low quartz (silica), Zr$_{Si}$–V$_{Si}$, in its lowest form at each charge by r²SCAN (remark: the supercell may bias an open shell's anisotropy; depends on the cell's size; not checked against measurements) -> linear strain dependence of the formation energy under in-plane biaxial tension on (001), defect charge -1, Fermi level pinned at the valence band edge -30 meV/%, strain derivative of the defect formation energy for uniaxial stress along [100] (tensile strain positive), charge state -1, E$_F$ at the VBM, minimum over defect orientations -71 meV/%, maximum strain derivative of the defect formation energy over orientations, uniaxial tension along [100], charge state -1, Fermi level at the VBM 86 meV/%
monoclinic ZrO2 (P21/c), Al on Zr's site next to Cl on O's site, in its lowest form at each charge by HSE (remark: the supercell may bias an open shell's anisotropy; unreliable, as a carrier is only weakly bound; not checked against measurements) -> linear strain dependence of the formation energy under in-plane biaxial tension on (001), defect charge -1, Fermi level pinned at the valence band edge -24 meV/%, strain coefficient of the formation energy for uniaxial stress along [100], tension positive, charge state q = -1, E$_F$ = VBM -60 meV/%
beta-Ga2O3 (C2/m), Fe on Ga's site next to Zr on Ga's site, in its lowest form at each charge by HSE (remark: the supercell may bias an open shell's anisotropy; not checked against measurements) -> linear strain dependence of the formation energy under in-plane biaxial tension on (001), defect charge +1, Fermi level pinned at the valence band edge -162 meV/%, strain coefficient of the formation energy for uniaxial stress along [100], tension positive, charge state q = +1, E$_F$ = VBM -32 meV/%
alpha-alumina, C$_{O}$–Si$_{Al}$, in its lowest form at each charge by r²SCAN (remark: the supercell may bias an open shell's anisotropy; not checked against measurements) -> dE_f/dε for biaxial strain in the (001) plane, tension positive, q = 0 -80 meV/%, rate of change of the formation energy with uniaxial-stress tensile strain along [100], q = 0, lowest value over orientations -42 meV/%, strain sensitivity of the defect formation energy under [100] uniaxial tensile stress, signed maximum over orientations (q = 0) -22 meV/%
rutile tin dioxide (P4$_2$/mnm, #136), point defect Fe$_{Sn}$, in its lowest form at each charge by HSE (remark: the supercell may bias an open shell's anisotropy; not checked against measurements) -> linear strain dependence of the formation energy under in-plane biaxial tension on (001), defect charge +1, Fermi level pinned at the valence band edge 126 meV/%, strain coefficient of the formation energy for uniaxial stress along [100], tension positive, charge state q = +1, E$_F$ = VBM 26 meV/%